Simulation summary

RuCoSi2 (P4/mmm) / PET-OMat-S (machine-learned potential) / B_0: 223 GPa